DFT results

Ti6Zn5Ga (Cmmm) by DFT (r2SCAN) → crystal density 6.20 g cm⁻³
O6SrTi2Zn (C2/c) by DFT (r2SCAN) → crystal density 3.95 g cm⁻³
F6LaMo (C2/m) by r2SCAN+U → crystal density 5.08 g cm⁻³
AuBa4Mg (P21/m) by DFT (r2SCAN) → crystal density 4.62 g cm⁻³
BaCaB2O5 (P21/c) by DFT (r2SCAN) → crystal density 3.74 g cm⁻³; vs experiment: density = 3.759 g/cm³ (single crystal, calculated from X-ray cell, X-ray diffraction)
Ba2CrNpO6 (Fm-3m) by r2SCAN+U → crystal density 7.67 g cm⁻³
Bi2TeS5 (Cmcm) by r2SCAN+rVV10 → crystal density 4.81 g cm⁻³
LaGaO3 (Imma) by DFT (r2SCAN) → crystal density 7.23 g cm⁻³; vs experiment: LaGaO3 (perovskite, Pnma): density = 7.208 g/cm³ (from unit-cell volume)
Au4CeSi2 (Cmmm) by DFT (r2SCAN) → crystal density 12.4 g cm⁻³
EuI4La (C2/c) by r2SCAN+rVV10 → crystal density 5.79 g cm⁻³
Cu4Ge4U3 (Immm) by DFT (r2SCAN) → crystal density 10.5 g cm⁻³
BaAgAuSiTe4 (C2) by r2SCAN+rVV10 (remark: elastically unstable) → crystal density 6.37 g cm⁻³